{"compound": "Y2PtGe2", "space_group": "C2/m, No. 12", "method": "DFT-r2SCAN", "total spin moment (SOC included) [μB per formula unit]": 0.29}
{"compound": "BiU3N4", "space_group": "P4/mmm, No. 123", "method": "DFT-r2SCAN", "total spin moment (SOC included) [μB per formula unit]": 0.91}